Calculated properties

| formula | symmetry | case | functional | average outward displacement of the defect's nearest neighbors [Å] | greatest distance moved by any host atom [Å] |
|---|---|---|---|---|---|
| Mo2WS3Se3 | Cm, No. 8 | V_S (q = 0) (site 1 of 3), 27-site supercell | PBE+D3(BJ) | -0.009 | 0.066 |
| ordered Hf0.75Zr0.25O2 | Pmm2, No. 25 | V_Hf (q = 0) (site 1 of 2), 24-site supercell | GGA-PBEsol | 0.275 | 0.364 |
| CdPd5Se | P4/mmm, No. 123 | Se_Cd (q = 0), 28-site supercell | GGA-PBE | -0.014 | 0.043 |
| GaAlIn2O6 | R3, No. 146 | Al_In (q = 0) (site 2 of 2), 40-site supercell | GGA-PBE | -0.172 | 0.233 |
| ordered Ge1.5Si1.5N4 | Pm, No. 6 | V_Si (q = 0) (site 3 of 3), 28-site supercell | GGA-PBEsol | 0.084 | 0.208 |
| ordered Sn1.5Ge1.5N4 | Pm, No. 6 | V_N (q = 0) (site 5 of 8), 28-site supercell | GGA-PBE | -0.032 | 0.082 |
| InGaAlAs3 | Cm | neutral As vacancy (next to 2 Al, 1 Ga and 1 In), 36-atom cell | GGA-PBE | -0.174 | 0.763 |
| ordered W0.5Mo0.5B2 | R3m, No. 160 | W_Mo (q = 0), 24-site supercell | DFT-LDA | 0.000 | 0.004 |
| kotoite-type Mg3B2O6 | - | V_B (q = 0), 44-site supercell | GGA-PBEsol | -0.032 | 0.143 |
| Cu3TeS3Cl | R3m, No. 160 | V_Cl (q = 0), 32-site supercell | r²SCAN | 0.284 | 0.297 |
| Cu6PtRh | P-6m2, No. 187 | Rh_Cu (q = 0) (site 1 of 2), 24-site supercell | GGA-PBEsol | 0.018 | 0.056 |
| HfSSe | P3m1, No. 156 | Se_S (q = 0), 27-site supercell | PBE+D3(BJ) | 0.024 | 0.024 |
| ordered Sn0.25Si0.25Ge0.5 | P3m1, No. 156 | Sn_Ge (q = 0) (site 1 of 6), 36-site supercell | GGA-PBE | 0.131 | 0.148 |
| β-dimagnesium silicide | - | Si_Mg (q = 0), 24-site supercell | r²SCAN | -0.101 | 0.101 |
| NiCoTi2Si8 | Cmmm, No. 65 | Ni_Si (q = 0) (next to 2 Co, 4 Si and 2 Ti), 24-site supercell | GGA-PBE | -0.015 | 0.044 |
| HgAg5SbO6 | P-31c, No. 163 | V_Ag (q = 0) (3-fold site), 26-site supercell | r²SCAN | -0.003 | 0.316 |